Computed values

BaV(PO₄)₂ (P1̄) / r2SCAN+U / bulk elastic modulus: 42 GPa
PmYCl3 (C2/m) / r2SCAN+rVV10 / m*h,b: 1.5 m₀ / hole effective mass along the a axis: 1.8 m₀ / out-of-plane hole effective mass (⊥ ab): 48 m₀